First-principles data

At the PBE0-D3(BJ)//ωB97X-D3(BJ) level, the gas-phase dissociation YCl3(OMe2) → YCl2(OMe2) + Cl (remark: not checked against measurements) shows a D_0 of 5.55 eV.
According to ωB97M-V//ωB97X-D3(BJ), the gas-phase dissociation ScCl2(OiPr) → ScCl2 + OiPr (remark: not checked against measurements) has a D_0 of 5.07 eV.
According to PBE0-D3(BJ)//ωB97X-D3(BJ), the gas-phase dissociation TeCl(NEtMe) → Te(NEtMe) + Cl (remark: not checked against measurements) has a D_0 of 2.75 eV.
At the r²SCAN-D4//ωB97X-D3(BJ) level, bond scission in a free AsCl2(NCO) molecule to form AsCl2 and NCO (remark: not checked against measurements) shows a D_0 of 3.14 eV.
According to r²SCAN-D4//ωB97X-D3(BJ), the gas-phase dissociation SiH3(vinyl) → SiH3 + C2H3 (remark: not checked against measurements) has a D_0 of 3.75 eV.
At the ωB97M-V//ωB97X-D3(BJ) level, bond scission in a free VO(OH)2 molecule to form VO(OH) and OH (remark: not checked against measurements; unsure, as CCSD(T) disagrees) shows a D_0 of 4.57 eV.
At the PBE0-D3(BJ)//ωB97X-D3(BJ) level, the unimolecular decomposition of NbOF3(g) to NbF3(g) and O(g) (remark: not checked against measurements; a ground state's spin is unsure) shows a D_0 of 7.56 eV.
According to CCSD(T)//ωB97X-D3(BJ), the gas-phase dissociation POI2 → PI2 + O (remark: not checked against measurements) has a D_0 of 4.81 eV.
At the r²SCAN-D4//ωB97X-D3(BJ) level, the gas-phase dissociation (CF3)2CHOH → CF3CH(CF2)OH + F (parent molecule: hexafluoroisopropanol) (remark: not checked against measurements) shows a D_0 of 5.18 eV.
At the B2GP-PLYP-D3(BJ)//ωB97X-D3(BJ) level, the gas-phase dissociation GaH(OtBu) → Ga(OtBu) + H (remark: not checked against measurements) shows a D_0 of 0.99 eV.
At the r²SCAN-D4//ωB97X-D3(BJ) level, the unimolecular decomposition of GeBr3I(g) to GeBr3(g) and I(g) (remark: not checked against measurements) shows a D_0 of 2.31 eV.
According to PBE0-D3(BJ)//ωB97X-D3(BJ), the gas-phase dissociation CHCl=CHCl → CHClCCl + H (parent molecule: (Z)-1,2-dichloroethylene) (remark: not checked against measurements) has a D_0 of 4.49 eV.
According to B2GP-PLYP-D3(BJ)//ωB97X-D3(BJ), the gas-phase dissociation B(NHMe)3 → B(NHMe)2 + NHMe (remark: not checked against measurements) has a D_0 of 5.01 eV.
According to PBE0-D3(BJ)//ωB97X-D3(BJ), the unimolecular decomposition of GeH3F(g) to GeH2F(g) and H(g) (remark: not checked against measurements) has a D_0 of 3.44 eV.
At the ωB97M-V//ωB97X-D3(BJ) level, the unimolecular decomposition of AlH3(PH3)(g) to AlH2(PH3)(g) and H(g) (remark: not checked against measurements) shows a D_0 of 3.67 eV.
According to ωB97M-V//ωB97X-D3(BJ), the unimolecular decomposition of CoCl(NH2)(g) to Co(NH2)(g) and Cl(g) (remark: not checked against measurements; spin-contaminated) has a D_0 of 4.44 eV.